wurtzite AlN, Be_Al defect, spin-polarized, total moment 1 μB at charge state 0 and 0 μB at charge state -1 by HSE06 hybrid DFT (remark: such energies were too low in their lab check) -> vertical emission energy for radiative capture of an electron by the defect in charge state 0 3.30 eV, optical ionization energy (vertical) for hole detrapping from charge 0 2.30 eV
alpha-quartz O₂Si, Al_Si–As_Si pair, spin-polarized, total moment 1 μB at charge state -1 and 0 μB at charge state -2 by HSE06 hybrid DFT (remark: one charge is never the lowest (negative U); the pair isn't bound at some charges; such energies were too low in their lab check) -> vertical emission energy for radiative capture of an electron by the defect in charge state -1 0.55 eV, vertical photoionization energy for electron emission from charge state -2 4.03 eV, vertical transition energy for radiative hole capture, initial charge state -2 3.80 eV, optical ionization energy (vertical) for hole detrapping from charge -1 7.27 eV
monoclinic HfO2 in P21/c, interstitial Ni, net spin 1 μB at charge -1 and 0 μB at charge -2 by HISS (remark: one charge is never the lowest (negative U); a lower electronic state was found; the host also self-traps holes; such values missed their lab check) -> vertical transition energy for radiative hole capture, initial charge state -2 4.01 eV
bixbyite In₂O₃ in Ia3̄, No. 206, Te_O defect, total magnetization (μB): 1 for q = +3, 0 for q = +2, metastable minimum for q = +2 by DD-r²SCAN (remark: it has rearranged away from the named sites; one charge is never the lowest (negative U); such values missed their lab check) -> vertical emission energy for radiative capture of an electron by the defect in charge state +3 0.30 eV, vertical photoionization energy for electron emission from charge state +2 2.52 eV
rutile GeO₂, vanadium on the germanium site, spin-polarized, total moment 1 μB at charge state 0 and 2 μB at charge state -1 by DD-r²SCAN (remark: such values missed their lab check) -> vertical emission energy for radiative capture of an electron by the defect in charge state 0 1.09 eV, vertical photoionization energy for electron emission from charge state -1 2.98 eV, vertical transition energy for radiative hole capture, initial charge state -1 2.02 eV, optical ionization energy (vertical) for hole detrapping from charge 0 3.91 eV
beta-Ga2O3 in C2/m, F on O's site next to a vacancy of Ga, on the Ga site with 4 O neighbours at a mean 1.84 Å and the O site with 3 Ga neighbours at a mean 1.91 Å, net spin 1 μB at charge -1 and 0 μB at charge -2, in a metastable form at charge -1 by r2SCAN meta-GGA (remark: such energies were too low in their lab check) -> vertical emission energy for radiative capture of an electron by the defect in charge state -1 1.20 eV
4H-CSi, V_Si–Fᵢ pair, at the k site of Si, total magnetic moment 2 μ_B for q = -1 and 1 μ_B for q = -2 by DD-r²SCAN (remark: the spin is unsure; such values missed their lab check) -> vertical emission energy for radiative capture of an electron by the defect in charge state -1 0.40 eV, vertical photoionization energy for electron emission from charge state -2 1.22 eV, vertical transition energy for radiative hole capture, initial charge state -2 2.28 eV, optical ionization energy (vertical) for hole detrapping from charge -1 3.10 eV
α-Al2O3 in R-3c, Na on Al's site, net spin 2 μB at charge 0 and 1 μB at charge -1 by HSE06 hybrid DFT (remark: such energies were too low in their lab check) -> vertical emission energy for radiative capture of an electron by the defect in charge state 0 5.57 eV, vertical photoionization energy for electron emission from charge state -1 7.99 eV, vertical transition energy for radiative hole capture, initial charge state -1 0.13 eV, optical ionization energy (vertical) for hole detrapping from charge 0 2.55 eV